Simulation summary

Calculations on Zn(C2H5)2 adsorbed on Ir(111) with an Zn precoverage of 15.5 nm⁻² (1.03 nm² cell) with rev-vdW-DF2 yield a shortest bond from adsorbate Zn to surface Zn of 2.67 Å, a Zn-C bond length within the adsorbate of 2.02 Å and a C-C bond length within the adsorbate of 1.53 Å. With r2SCAN+rVV10, we obtain for ZnEt2 adsorbed on fluorinated wurtzite ZnO(10-10), with 11.9 F per nm² (coverage 0.50 per nm², intact) (remark: the surface is metastable, as it has a lower form; a bond of the surface opens) a shortest bond from adsorbate Zn to surface Zn of 2.57 Å, a shortest bond from adsorbate Zn to surface F of 2.19 Å, a shortest bond from adsorbate C to surface Zn of 2.06 Å, a largest change in Zn-C bond length on adsorption of 0.201 Å and a largest change in C-H bond length on adsorption of 0.010 Å. With r2SCAN+rVV10, we obtain for ZnEt2 adsorbed on bare amorphous InGaZnO4 (coverage 0.86 per nm², intact) (remark: one small patch, and a learned potential made the glass; at best metastable, as a reacted form is lower in r2SCAN+rVV10) a shortest bond from adsorbate Zn to surface Zn of 2.60 Å, a shortest bond from adsorbate C to surface Zn of 2.13 Å, a shortest bond from adsorbate Zn to surface O of 2.08 Å, a largest change in Zn-C bond length on adsorption of 0.179 Å and a largest change in C-H bond length on adsorption of 0.013 Å.